{"formula": "AlMoFe₂(110) surface", "sg": "Fm-3m, no. 225", "xc": "DFT-r2SCAN", "adsorption energy of O by r2SCAN [eV]": -1.233}
{"formula": "CdMg₂O₃", "sg": "P-3m1, no. 164", "case": "v(O)× defect, O-rich", "xc": "DFT-r2SCAN", "defect formation energy [eV]": 4.39}
{"formula": "beta1-trinickel silicide", "case": "Nᵢ defect", "xc": "DFT-r2SCAN", "binding energy of one added N atom [eV]": -1.94, "volume that one added N atom takes up [Å³]": 14.4, "change of the cell's net moment with one N atom added [μB]": 0.00}
{"formula": "pseudobrookite-type ferrous dititanate", "xc": "r²SCAN+U, from the elastic constants", "longitudinal sound speed of a polycrystal [km/s]": 8.12, "shear sound speed of a polycrystal [km/s]": 3.99, "Debye temperature from the elastic constants [K]": 587}